At the r2SCAN+U+rVV10 level, O5Se2Ti (#15) shows a me* at 17° from the (100) plane normal of 0.50 m₀, an electron effective mass at 17° from the c axis of 4.2 m₀ and an electron effective mass along [010] of 7.6 m₀.

At the r2SCAN level, La2Ni4InP3 (P-4m2) shows an E_form of -0.87 eV per atom.

At the r2SCAN level, Cu2NiTi3S8 (R-3m) shows a shortest Cu–S bond length of 2.25 Å, a shortest Ni–S bond length of 2.41 Å and a shortest Ti–S bond length of 2.43 Å.

According to r2SCAN, Mn3Sn (#225) has a number of 3d electrons per manganese atom in filled states of 5.7, an occupied Mn 3d band centre relative to EF of -3.39 eV, a number of 5s electrons per tin atom in filled states of 1.5, an occupied Sn 5s band centre relative to EF of -8.78 eV, a number of 5p electrons per tin atom in filled states of 3.6 and an occupied Sn 5p band centre relative to EF of -3.92 eV.

According to r2SCAN, OZr2 (#136) has a Zr 4d contribution to N(EF) in states per eV per Zr atom of 0.57 and an O 2p contribution to N(EF) in states per eV per O atom of 0.064.

At the HSE06 level, Nb3O10Sr2Tl (#123) shows a calculated direct band gap of 3.29 eV, a calculated band gap with SOC of 2.78 eV and a calculated Eg^dir (with SOC) of 3.28 eV.

At the r2SCAN level, Zr3ZnGa3 (C2/m) shows an atomic volume of 18.3 Å³/atom.

At the r2SCAN+U shifted to the HSE06 gap level, CuFe2(PO4)3 (R-3c) shows a calculated onset energy in excess of the band gap Eg of 0.00 eV, a direct absorption onset at α = 10 μm⁻¹ of 1.15 eV, an α_dir(589 nm) of 18 per μm and an ideal PCE at 0.5 μm absorber thickness (direct transitions only) of 32.5 %.

According to r2SCAN, INiO6Ra (#149) has a number of 3d electrons per nickel atom in filled states of 8.1, a centre of gravity of the occupied Ni 3d states with respect to the top of the valence band of -2.49 eV, a number of 5p electrons per iodine atom in filled states of 1.4, a centre of gravity of the occupied I 5p states with respect to the top of the valence band of -6.93 eV, a number of 2p electrons per oxygen atom in filled states of 5.0 and a centre of gravity of the occupied O 2p states with respect to the top of the valence band of -3.40 eV.

According to r2SCAN+U+rVV10, C4H4Mn3O10P2 (P-1) has an electron density-of-states effective mass of 2.6 m₀, a Nc at 300 K of 1.1e+20 per cm³, an energy of the next same-spin conduction band above the lowest conduction band of 0.01 eV, an energy offset to the CBM of the other spin channel of 0.23 eV, an effective mass (holes) of 14 m₀ and a density of states effective mass of holes of 8.4 m₀.

According to r2SCAN, SiZr2 (#62) has a net magnetization of 0.00 μB per atom.

At the r2SCAN level, wurtz-stannite CdLi2S4Sn shows an a-axis hole mass mh,a of 1.1 m₀, a c-axis hole effective mass of 2.0 m₀ and an effective hole mass parallel to b of 2.5 m₀.